Simulation summary

When a (100)-oriented surface of rubidium aluminate (RbAlO2) in #33 (8.5-Å-thick slab) is calculated with GGA-PBE, the ionization potential is 3.1 eV.